Simulation summary

We ran GGA-PBEsol on the band of the wag of PH2 bonded to Ge (one mode per cell) at the reacting site after the step PH3(g) → PH2* + H* (at the two atoms of one dimer (bare Ge and bare Ge)) on clean (2 × 1) Si(001) surface (A_cell = 2.4 nm²) (remark: the product may have lower forms) and found that its harmonic vibrational frequency is 620 cm^-1.
When the band of the bend of OH bonded to Si (the lower in wavenumber of 2 such; one mode per cell) at the reacting site before the step O-H* + O-Hf(NEtMe)3* → (O)2Hf(NEtMe)2* + HNEtMe (earlier: Hf(NEtMe)4 binds at O-H and loses NEtMe as HNEtMe) on a-SiO₂ terminated by OH at an areal density of 4.1 nm⁻² (A_cell = 1.5 nm²) is calculated with r2SCAN+rVV10 (remark: such values missed their lab check in r2SCAN+rVV10; one small patch, and a learned potential made the glass), the harmonic vibrational frequency is 952 cm^-1.